| formula | space group | method | remark | heat of formation [eV per atom] |
|---|---|---|---|---|
| hexagonal MoReTe4 | P-6m2, no. 187 | MACE-MPA-0 (machine-learned potential) | doubtful: it includes the strain energy of another functional's geometry | -0.04 |
| PtCo3Si4 | R3 | r2SCAN+rVV10 | doubtful: it includes the strain energy of another functional's geometry | -0.43 |